Computed values

With r²SCAN, we obtain for Sc5GaTe4 (space group I4/m) a theoretical band gap with spin-orbit coupling of 0.00 eV.
With r²SCAN, we obtain for YHf5 (space group P-62m) a theoretical band gap with spin-orbit coupling of 0.00 eV.
With r2SCAN+U+rVV10, we obtain for AgMn5I12 (space group C2/m) a theoretical band gap with spin-orbit coupling of 0.00 eV.
Calculations on Tl6TaVS8 (space group P-43m) with HSE yield a theoretical band gap with spin-orbit coupling of 2.60 eV.
With HSE, we obtain for PdTeSe (space group P3m1) a theoretical band gap with spin-orbit coupling of 0.00 eV.
With r²SCAN, we obtain for YAu4Ge2 (space group Cmmm) a theoretical band gap with spin-orbit coupling of 0.00 eV.
Calculations on Sr3Cu2Au4 (space group C2/m) with r²SCAN yield a theoretical band gap with spin-orbit coupling of 0.00 eV.
With HSE, we obtain for Sr8PtN4 (space group R-3m) a theoretical band gap with spin-orbit coupling of 0.00 eV.
Calculations on LaPd2SnSb (space group P4/nmm) with r²SCAN yield a theoretical band gap with spin-orbit coupling of 0.00 eV.
Calculations on Ti2TaAl (space group P4/mmm) with r²SCAN yield a theoretical band gap with spin-orbit coupling of 0.00 eV.
Calculations on Ba3Sn4Bi4 (space group Immm) with r2SCAN+rVV10 yield a theoretical band gap with spin-orbit coupling of 0.00 eV.
Calculations on Sr2AlSnSe5 (space group Cmc21) with r2SCAN+rVV10 yield a theoretical band gap with spin-orbit coupling of 0.00 eV.
With r²SCAN, we obtain for Ba2Ir2In (space group Immm) a theoretical band gap with spin-orbit coupling of 0.00 eV.
Calculations on LaAuPb (space group P63/mmc) with HSE yield a theoretical band gap with spin-orbit coupling of 0.00 eV.
Calculations on Ni2PdPtSi2 (space group P4mm) with HSE yield a theoretical band gap with spin-orbit coupling of 0.00 eV.
Calculations on Ca2AgAu2 (space group Immm) with r²SCAN yield a theoretical band gap with spin-orbit coupling of 0.00 eV.
With r²SCAN, we obtain for AgAu3Ga (space group P21/m) a theoretical band gap with spin-orbit coupling of 0.00 eV.
Calculations on Sc4MgIr2 (space group R-3m) with r²SCAN yield a theoretical band gap with spin-orbit coupling of 0.00 eV.
Calculations on ThRh2Ga (space group P63/mmc) with r²SCAN yield a theoretical band gap with spin-orbit coupling of 0.00 eV.
With r2SCAN+rVV10, we obtain for CaAg8Te6 (space group R-3) a theoretical band gap with spin-orbit coupling of 0.00 eV.
With HSE, we obtain for Sr5Ta5O17 (space group Pnnm) a theoretical band gap with spin-orbit coupling of 0.00 eV.
With HSE, we obtain for Cs4SnGe3Cl12 (space group Im-3m) a theoretical band gap with spin-orbit coupling of 0.99 eV.
With r²SCAN, we obtain for SrCa2Pt2 (space group P4/mbm) a theoretical band gap with spin-orbit coupling of 0.00 eV.
Calculations on C14 WBe2 (space group P63/mmc) with r²SCAN yield a theoretical band gap with spin-orbit coupling of 0.00 eV.
Calculations on Y4GeTeS2 (space group P2/m) with HSE yield a theoretical band gap with spin-orbit coupling of 0.00 eV.
Calculations on Sr2IrCuN (space group P4/mmm) with r²SCAN yield a theoretical band gap with spin-orbit coupling of 0.00 eV.
Calculations on CoPd4Pt5 (space group P4/mmm) with r²SCAN yield a theoretical band gap with spin-orbit coupling of 0.00 eV.
With r²SCAN, we obtain for Sc6Ir5Ge (space group Immm) a theoretical band gap with spin-orbit coupling of 0.00 eV.
With r2SCAN+rVV10, we obtain for Ba2GaSbN (space group P21/m) a theoretical band gap with spin-orbit coupling of 0.00 eV.
Calculations on HfGeTe (space group P4/nmm) with r²SCAN yield a theoretical band gap with spin-orbit coupling of 0.00 eV.
Calculations on Sb2Se (space group P2/m) with HSE yield a theoretical band gap with spin-orbit coupling of 0.00 eV.
Calculations on Mg30CdZnO32 (space group P4/mmm) with HSE yield a theoretical band gap with spin-orbit coupling of 5.72 eV.